First-principles data

crystal	symmetry	method	result
CdBeBr4	P-42c	r2SCAN+rVV10	valence-band hole effective mass within the ab plane 4.5 m_e; effective mass of holes in the c direction 2.9 m_e
SnNi3S4	C2, monoclinic	r²SCAN	net spin moment 0.00 μ_B/atom
YCa3S4	Cmmm, orthorhombic	r²SCAN	44 component of the elastic stiffness tensor in Voigt notation 38.0 GPa; 55 component of the elastic stiffness tensor in Voigt notation 71.2 GPa; 66 component of the elastic stiffness tensor in Voigt notation 38.3 GPa
PdTe4	Pmna, orthorhombic	r2SCAN+rVV10	real part of the dielectric constant at a wavelength of 633 nm -10; imaginary dielectric function ε_2(633 nm) 30